Computed values

1. substitutional F at the O site in low-density amorphous InGaZnO4 (ρ = 5.24 g/cm³), O site, original bond lengths 1.87 Å (Ga), 2.11 Å (In), 2.15 Å (In): r²SCAN (remark: a learned potential made the glass; not checked against measurements; one site in one model; it settled at another place or with other bonds) Fermi level, counted upwards from the conduction band minimum, at which the ion takes two electrons and parts into a neutral O vacancy and a distant ion (charge +1) 0.38 eV